With DFT-r2SCAN, we obtain for the hafnium arsenide Hf3As (space group No. 15) a free-carrier plasma frequency of 1.69 eV, an rms band velocity at the Fermi level of 2.10 ×10⁵ m/s, a ρ_0λ product of 39.4 ×10⁻¹⁶ Ω m², a minimum plasma energy ħω_p of 1.16 eV, a maximum plasma frequency of 2.15 eV and a ρλ along the most favorable axis of 25.7 ×10⁻¹⁶ Ω m².

Calculations on the zirconium platinum carbide Zr6Pt2C (space group No. 14) with DFT-r2SCAN yield a free-carrier plasma frequency of 1.22 eV, an rms band velocity at the Fermi level of 1.37 ×10⁵ m/s, a ρ_0λ product of 49.2 ×10⁻¹⁶ Ω m², a minimum plasma energy ħω_p of 1.07 eV, a maximum plasma frequency of 1.36 eV and a ρλ along the most favorable axis of 44.0 ×10⁻¹⁶ Ω m².

Calculations on the barium palladium copper antimonide Ba2Pd4CuSb3 (space group No. 115) with DFT-r2SCAN yield a free-carrier plasma frequency of 3.88 eV, an rms band velocity at the Fermi level of 5.22 ×10⁵ m/s, a ρ_0λ product of 18.2 ×10⁻¹⁶ Ω m², a minimum plasma energy ħω_p of 2.99 eV, a maximum plasma frequency of 4.26 eV and a ρλ along the most favorable axis of 14.9 ×10⁻¹⁶ Ω m².

Calculations on the Sc-Rh-Zn-Al compound ScRh4ZnAl2 (space group No. 123) with DFT-r2SCAN yield a free-carrier plasma frequency of 4.02 eV, an rms band velocity at the Fermi level of 6.75 ×10⁵ m/s, a ρ_0λ product of 23.4 ×10⁻¹⁶ Ω m², a minimum plasma energy ħω_p of 3.98 eV, a maximum plasma frequency of 4.09 eV and a ρλ along the most favorable axis of 21.9 ×10⁻¹⁶ Ω m².

With r2SCAN+rVV10, we obtain for La3ZnN (space group Pnma) a free-carrier plasma frequency of 1.60 eV, an rms band velocity at the Fermi level of 2.54 ×10⁵ m/s, a ρ_0λ product of 55.5 ×10⁻¹⁶ Ω m², a minimum plasma energy ħω_p of 1.47 eV, a maximum plasma frequency of 1.81 eV and a ρλ along the most favorable axis of 46.0 ×10⁻¹⁶ Ω m².

With DFT-r2SCAN, we obtain for Ag1 Au1 In3 Pt1 Y3 (space group No. 174) a free-carrier plasma frequency of 3.70 eV, an rms band velocity at the Fermi level of 5.78 ×10⁵ m/s, a ρ_0λ product of 21.5 ×10⁻¹⁶ Ω m², a minimum plasma energy ħω_p of 2.48 eV, a maximum plasma frequency of 5.37 eV and a ρλ along the most favorable axis of 10.9 ×10⁻¹⁶ Ω m².

Calculations on BaPd2SnSb (space group P4/nmm) with DFT-r2SCAN yield a free-carrier plasma frequency of 4.05 eV, an rms band velocity at the Fermi level of 5.41 ×10⁵ m/s, a ρ_0λ product of 18.5 ×10⁻¹⁶ Ω m², a minimum plasma energy ħω_p of 2.33 eV, a maximum plasma frequency of 4.68 eV and a ρλ along the most favorable axis of 13.8 ×10⁻¹⁶ Ω m².

With DFT-r2SCAN, we obtain for VMn2Zn (space group P4/mmm) a free-carrier plasma frequency of 4.49 eV, an rms band velocity at the Fermi level of 4.17 ×10⁵ m/s, a ρ_0λ product of 12.4 ×10⁻¹⁶ Ω m², a minimum plasma energy ħω_p of 3.49 eV, a maximum plasma frequency of 4.91 eV and a ρλ along the most favorable axis of 11.0 ×10⁻¹⁶ Ω m².

With DFT-r2SCAN, we obtain for Hf5TiIn4 (space group P4/mmm) a free-carrier plasma frequency of 3.98 eV, an rms band velocity at the Fermi level of 4.07 ×10⁵ m/s, a ρ_0λ product of 14.2 ×10⁻¹⁶ Ω m², a minimum plasma energy ħω_p of 1.79 eV, a maximum plasma frequency of 4.71 eV and a ρλ along the most favorable axis of 10.2 ×10⁻¹⁶ Ω m².

With DFT-r2SCAN, we obtain for Pt3B (space group P2221) a free-carrier plasma frequency of 5.61 eV, an rms band velocity at the Fermi level of 5.99 ×10⁵ m/s, a ρ_0λ product of 10.4 ×10⁻¹⁶ Ω m², a minimum plasma energy ħω_p of 3.94 eV, a maximum plasma frequency of 6.65 eV and a ρλ along the most favorable axis of 7.75 ×10⁻¹⁶ Ω m².

Calculations on the Mg-In-Sn compound Mg4InSn4 (space group No. 87) with DFT-r2SCAN yield a free-carrier plasma frequency of 6.56 eV, an rms band velocity at the Fermi level of 9.44 ×10⁵ m/s, a ρ_0λ product of 11.5 ×10⁻¹⁶ Ω m², a minimum plasma energy ħω_p of 6.07 eV, a maximum plasma frequency of 7.45 eV and a ρλ along the most favorable axis of 9.31 ×10⁻¹⁶ Ω m².

With r2SCAN+rVV10, we obtain for Sr2AgAuBi2 (space group P3m1) a free-carrier plasma frequency of 0.90 eV, an rms band velocity at the Fermi level of 5.10 ×10⁵ m/s, a ρ_0λ product of 342 ×10⁻¹⁶ Ω m², a minimum plasma energy ħω_p of 0.42 eV, a maximum plasma frequency of 1.07 eV and a ρλ along the most favorable axis of 260 ×10⁻¹⁶ Ω m².

With DFT-r2SCAN, we obtain for Y8RuGa2 (space group C2/m) a free-carrier plasma frequency of 1.80 eV, an rms band velocity at the Fermi level of 2.29 ×10⁵ m/s, a ρ_0λ product of 37.4 ×10⁻¹⁶ Ω m², a minimum plasma energy ħω_p of 1.62 eV, a maximum plasma frequency of 2.00 eV and a ρλ along the most favorable axis of 31.6 ×10⁻¹⁶ Ω m².

Calculations on the Fe-Pd-Au compound FePd4Au3 (space group No. 123) with DFT-r2SCAN yield a free-carrier plasma frequency of 5.68 eV, an rms band velocity at the Fermi level of 6.46 ×10⁵ m/s, a ρ_0λ product of 11.3 ×10⁻¹⁶ Ω m², a minimum plasma energy ħω_p of 5.01 eV, a maximum plasma frequency of 5.98 eV and a ρλ along the most favorable axis of 9.64 ×10⁻¹⁶ Ω m².

Calculations on C2 Ge1 Sb1 Zr4 (space group No. 187) with DFT-r2SCAN yield a free-carrier plasma frequency of 4.53 eV, an rms band velocity at the Fermi level of 5.31 ×10⁵ m/s, a ρ_0λ product of 13.3 ×10⁻¹⁶ Ω m², a minimum plasma energy ħω_p of 2.95 eV, a maximum plasma frequency of 5.14 eV and a ρλ along the most favorable axis of 10.5 ×10⁻¹⁶ Ω m².

With DFT-r2SCAN, we obtain for the Hf-Fe-In compound HfFeIn5 (space group No. 123) a free-carrier plasma frequency of 3.56 eV, an rms band velocity at the Fermi level of 5.17 ×10⁵ m/s, a ρ_0λ product of 21.3 ×10⁻¹⁶ Ω m², a minimum plasma energy ħω_p of 3.40 eV, a maximum plasma frequency of 3.85 eV and a ρλ along the most favorable axis of 17.9 ×10⁻¹⁶ Ω m².